Simulation summary

Hf2Ni on N-terminated diamond(001) / r2SCAN with HSE06 band edges (remark: this method failed its lab check) / electron injection barrier: 3.17 eV / hole injection barrier: 2.13 eV
R-3m PdCoO2(01-12) on C2/c Y2GeO5(10-1) / r2SCAN+rVV10 with HSE06 band edges (remark: this method failed a lab check: a barrier's change between two metals on one substrate) / electron injection barrier: 2.52 eV / hole injection barrier: 3.35 eV
H in an interstitial site at the interface between MoSi₂(110) and the Si(001) substrate, areal density 1.12 × 10¹⁴ cm⁻² / hybrid DFT (HSE06) (remark: an idealized interface; the same calculation in r2SCAN failed its lab check) / interfacial segregation energy (Si bulk reference): -1.85 eV / segregation energy E_seg from the MoSi₂ interior: -1.29 eV / impurity energy in bulk MoSi₂ relative to bulk silicon: -0.56 eV / dopant-induced shift of the electron Schottky barrier: -0.03 eV
AuGa on AlGaN2(000-1) / DFT (r2SCAN) / interfacial energy: 1.64 J m⁻²
Si→B substitution at the TiSi(001)/Si(111) junction interface, areal density 1.95 × 10¹⁴ cm⁻² / hybrid DFT (HSE06) (remark: another sort of site lies lower; a lone dopant may differ; an idealized interface; the same calculation in r2SCAN failed its lab check) / dopant-induced shift of the electron Schottky barrier: 0.51 eV
ZrB₂ deposited on SiGe (110) / r2SCAN with HSE06 band edges (remark: this method failed its lab check) / electron injection barrier: 0.57 eV / hole injection barrier: 0.47 eV
cubic YPt₂ (111) with a rhombohedral As (0001) overlayer / r2SCAN+rVV10 / interface separation energy: 1.70 J m⁻² / shortest nearest-neighbour distance across the interface: 2.37 Å / interfacial contact potential: 0.45 eV
ScB₁₂ deposited on Ge (111) / DFT (r2SCAN) / interfacial energy: 1.60 J m⁻²
GaS/GeSe vdW heterojunction / r2SCAN+rVV10 with HSE06 band edges / conduction band lineup (GaS measured from GeSe): -0.344 eV
β-Al₀.₅In₀.₂₅Ga₁.₂₅O₃/β-AlₓIn₁₋ₓGaO₃ (x = 0.75) on a (001) β-Ga₂O₃ substrate / a dielectric-dependent hybrid with spin–orbit coupling (remark: this method failed a lab check: barrier for holes) / valence band lineup (β-Al₀.₅In₀.₂₅Ga₁.₂₅O₃ measured from β-Al₀.₇₅In₀.₂₅GaO₃): 0.114 eV
Y-for-Ti substitution at the C49-TiSi₂(010)//Si(001) interface, areal density 1.69 × 10¹⁴ cm⁻² / hybrid DFT (HSE06) (remark: a lone dopant may differ; an idealized interface; the same calculation in r2SCAN failed its lab check) / dopant-induced shift of the electron Schottky barrier: -0.04 eV
InAs/AlₓGa₁₋ₓSb (x = 0.9375) on a (001) InAs substrate / HSE06 with spin–orbit coupling / conduction band lineup (Al₀.₉₃₇₅Ga₀.₀₆₂₅Sb measured from InAs): 1.349 eV / valence band lineup (InAs measured from Al₀.₉₃₇₅Ga₀.₀₆₂₅Sb): -0.262 eV / computed bandgap of InAs: 0.300 eV / computed bandgap of Al₀.₉₃₇₅Ga₀.₀₆₂₅Sb: 1.387 eV
CuPd(110) on YVO4(100) (zircon structure) / r2SCAN+rVV10 / interfacial distance: 1.82 Å
cubic ZnAl₂S₄ (110) with an orthorhombic SrGd₂O₄ (001) overlayer / r2SCAN+rVV10 / interface separation energy: 1.14 J m⁻² / shortest nearest-neighbour distance across the interface: 1.87 Å / interface dipole: -1.93 eV
orthorhombic ScAlN₂ (010) [wurtzite (10-10)] with a hexagonal BaNiO₃ (112̄0) overlayer / r2SCAN+rVV10 / interface separation energy: 1.44 J m⁻² / shortest nearest-neighbour distance across the interface: 1.49 Å / interface dipole: 1.52 eV
tetragonal CuAlTe₂ (001) with a tetragonal CdSnAs₂ (100) overlayer, fit 2 / r2SCAN+rVV10 / interface separation work (W_sep): 1.61 J m⁻² / smallest atom-to-atom distance between the two slabs: 2.37 Å / interface dipole: -1.08 eV
monoclinic HfZrO₄ (102) [ferroelectric hafnia (210)] contacted by cubic ScAl₃ (111) / r2SCAN+rVV10 with HSE06 band edges (remark: this method failed a lab check: a barrier's change between two metals on one substrate) / electron injection barrier: 1.53 eV / hole injection barrier: 4.19 eV
InₓAl₁₋ₓAs (x = 0.625)/In₀.₃₇₅Al₀.₆₂₅As₀.₆₈₇₅Sb₀.₃₁₂₅ on a (001) InP substrate / HSE06 with spin–orbit coupling / conduction band lineup (In₀.₃₇₅Al₀.₆₂₅As₀.₆₈₇₅Sb₀.₃₁₂₅ measured from In₀.₆₂₅Al₀.₃₇₅As): 0.451 eV / valence band lineup (In₀.₆₂₅Al₀.₃₇₅As measured from In₀.₃₇₅Al₀.₆₂₅As₀.₆₈₇₅Sb₀.₃₁₂₅): -0.269 eV / computed bandgap of In₀.₆₂₅Al₀.₃₇₅As: 1.149 eV / computed bandgap of In₀.₃₇₅Al₀.₆₂₅As₀.₆₈₇₅Sb₀.₃₁₂₅: 1.331 eV
Na deposited on 4H-SiC (0001) / DFT (r2SCAN) / interfacial energy: 1.96 J m⁻²
TaCr2 on Ga2AsSb(110) / DFT (r2SCAN) / interfacial energy: 0.98 J m⁻²
orthorhombic LaYO₃ (100) with a monoclinic XeF₄ (102̄) overlayer / r2SCAN+rVV10 with HSE06 band edges / valence band lineup (XeF₄ measured from LaYO₃): -1.74 eV / conduction band lineup (XeF₄ measured from LaYO₃): -3.45 eV
crystalline CrW/ZrO₂ interface / r2SCAN with HSE06 band edges (remark: a learned potential made the glass; doubtful) / hole injection barrier: 3.853 eV
cubic Cs₂GeF₆ (111) with an orthorhombic AlInN₂ (010) [wurtzite (10-10)] overlayer / r2SCAN+rVV10 with HSE06 band edges / valence band lineup (AlInN₂ measured from Cs₂GeF₆): 5.26 eV / conduction band lineup (AlInN₂ measured from Cs₂GeF₆): -1.02 eV
orthorhombic Ta₃N₅ (110) with a hexagonal MoSe₂ (0001) overlayer / r2SCAN+rVV10 / interface separation energy: 0.54 J m⁻² / shortest nearest-neighbour distance across the interface: 2.88 Å / interface dipole: -0.47 eV
P2/c Lu2WO6(001) on Fm-3m PbSe(110) / r2SCAN+rVV10 with HSE06 band edges / valence band lineup (Lu₂WO₆ measured from PbSe): -3.31 eV
orthorhombic ZnGeN₂ (010) with a cubic RbAu (110) overlayer / r2SCAN+rVV10 with HSE06 band edges / valence band lineup (RbAu measured from ZnGeN₂): 1.67 eV / conduction band lineup (RbAu measured from ZnGeN₂): -1.41 eV
HfRh deposited on Ge (100) / DFT (r2SCAN) / interfacial energy: 0.49 J m⁻²
P-4m2 InGaSb2(100) [zincblende (110)] on F-43m ZnTe(110) / r2SCAN+rVV10 (remark: not checked against measurements) / valence band lineup (InGaSb₂ measured from ZnTe): 0.79 eV / conduction band lineup (InGaSb₂ measured from ZnTe): -0.93 eV
GaAs₁₋ₓSbₓ (x = 0.4375)/CdS₁₋ₓSeₓ (x = 0.3125) on a (110) GaP₀.₃₇₅Sb₀.₆₂₅ substrate / HSE06 with spin–orbit coupling (remark: this method failed a lab check: barrier for electrons) / conduction band lineup (CdS₀.₆₈₇₅Se₀.₃₁₂₅ measured from GaAs₀.₅₆₂₅Sb₀.₄₃₇₅): -0.436 eV
Bi deposited on BAs (110) / r2SCAN with HSE06 band edges (remark: this method failed a lab check: a barrier's change between two contacts on one III–V crystal; this method failed a lab check: a barrier's change between two nitrides or other such compounds on Si or Ge) / electron injection barrier: 1.43 eV / hole injection barrier: 0.34 eV
tetragonal LaCuOS (101) with an orthorhombic ZrSi (010) overlayer / r2SCAN+rVV10 / shortest nearest-neighbour distance across the interface: 1.77 Å / interface dipole: 0.89 eV
hexagonal CaIn₂P₂ (0001) contacted by cubic TiN (100) / r2SCAN+rVV10 with HSE06 band edges (remark: this method failed a lab check: a barrier's change between two metals on one substrate) / electron injection barrier: 1.17 eV / hole injection barrier: -0.03 eV